First-principles data

## ordered Hf0.25Zr0.5Ti0.25O2 [Cm, No. 8], uniaxial strain ε = +0.75% along [100]
PET-OMat-S+D3(BJ) (machine-learned potential) results
elastic strain energy: 0.225 meV atom⁻¹
σ_uniaxial (tensile > 0): 0.743 GPa

## ordered PtSi0.25Ge0.75 [Pm, No. 6], (001) in-plane biaxial strain of +1%
DFT-r2SCAN results
first-shell Pt bond distance (max.): 3.055 Å
out-of-plane strain ε⊥ for the (001) orientation: -1.033 %

## TaSi4C5 [P3m1, No. 156], (0001) in-plane biaxial strain of +1.5%
DFT-r2SCAN results
cell parameter a: 3.185 Å
c-axis length: 13.00 Å
density ρ: 5.137 g/cm3
⟨dNN⟩: 1.923 Å
minimum first-shell distance around Ta: 2.040 Å
first-shell Ta bond distance (max.): 2.156 Å

## IrPt2PdSi4 [Pm, No. 6]
DFT (LDA) results
density of states within about 0.2 eV of the Fermi energy: 0.251 states/eV per atom